{"formula": "Rb₄MnF₆", "sg": "R3̄c, No. 167", "xc": "r²SCAN+U", "B_0 [GPa]": 31}
{"formula": "Cu₂SnSeS₂", "sg": "Cmc2₁, No. 36", "xc": "DFT-r2SCAN", "B_0 [GPa]": 69}